First-principles data

compound & space group & theory & result & experiment \\
\hline
Ca2 Ge5 La3 & C222$_{1}$, no. 20 & PBEsol & ρ 5.55 g/cm³; N(E$_{F}$) 0.38 per eV per atom & - \\
Cu4 Fe1 Lu4 Mn3 O20 Sc4 & Pm, no. 6 & r2SCAN+U & ρ 6.17 g/cm³; energy relative to competing phases 25 meV atom⁻¹ & - \\
La1 O6 Ti1 V1 & P-1, no. 2 & r2SCAN+rVV10 & ρ 4.43 g/cm³; energy relative to competing phases 34 meV atom⁻¹; cohesive energy (E$_{coh}$) 6.77 eV per atom & - \\
Mg3 O2 S1 & C2/m, no. 12 & r2SCAN+rVV10 & ρ 2.69 g/cm³; cohesive energy (E$_{coh}$) 4.86 eV per atom & - \\
Al1 B3 Ga2 & P-1, no. 2 & r2SCAN & ρ 4.61 g/cm³; energy relative to competing phases 129 meV atom⁻¹; cohesive energy (E$_{coh}$) 4.55 eV per atom; N(E$_{F}$) 0.18 per eV per atom & - \\
YRuVO6 & Pmna & r2SCAN & ρ 5.09 g/cm³; energy relative to competing phases 80 meV atom⁻¹; cohesive energy (E$_{coh}$) 6.08 eV per atom & - \\
Na2W4O13 & P21 & r2SCAN & ρ 6.35 g/cm³; cohesive energy (E$_{coh}$) 5.97 eV per atom & - \\
Fe10 Ni7 O24 & P3m1, no. 156 & r2SCAN & ρ 5.30 g/cm³; energy relative to competing phases 41 meV atom⁻¹; cohesive energy (E$_{coh}$) 5.04 eV per atom; N(E$_{F}$) 0.18 per eV per atom & - \\
C1 N4 Ni2 Zr1 & P2$_{1}$/c, no. 14 & r2SCAN+rVV10 & ρ 5.02 g/cm³; energy relative to competing phases 93 meV atom⁻¹; cohesive energy (E$_{coh}$) 5.84 eV per atom; N(E$_{F}$) 0.13 per eV per atom & - \\
ScMn2Ir3Si3 & Pnma & r2SCAN & ρ 10.20 g/cm³; energy relative to competing phases 12 meV atom⁻¹; cohesive energy (E$_{coh}$) 5.97 eV per atom; N(E$_{F}$) 0.22 per eV per atom & - \\
Co1 Mn2 & I4/mmm, no. 139 & r2SCAN & ρ 7.45 g/cm³; cohesive energy (E$_{coh}$) 3.96 eV per atom; N(E$_{F}$) 0.151 per eV per atom & - \\
Bi2 S3 Sb2 & R-3m, no. 166 & r2SCAN+D4 & ρ 6.42 g/cm³; energy relative to competing phases 35 meV atom⁻¹; N(E$_{F}$) 0.03 per eV per atom & - \\
CoInF7 & P4/nmm & r2SCAN+U+rVV10 & ρ 4.62 g/cm³; energy relative to competing phases 120 meV atom⁻¹ & - \\
In1 O4 V1 & P-1, no. 2 & r2SCAN & ρ 5.61 g/cm³; cohesive energy (E$_{coh}$) 5.30 eV per atom & In1 O4 V1 (phase not stated): density = 4.61 g/cm³ (crystalline phase) \\
BiCrBPTe6 & R3 & r2SCAN+rVV10 & ρ 6.09 g/cm³; energy relative to competing phases 97 meV atom⁻¹; cohesive energy (E$_{coh}$) 3.30 eV per atom & - \\
F7 Pd1 Sc1 Zn1 & P2$_{1}$/c, no. 14 & r2SCAN & ρ 4.88 g/cm³; energy relative to competing phases 39 meV atom⁻¹; cohesive energy (E$_{coh}$) 4.44 eV per atom & - \\